First-principles data

Q: What does HSE06 give for K2CeF6 (P-62m)?
A: The calculated electronic band gap is 4.4 eV.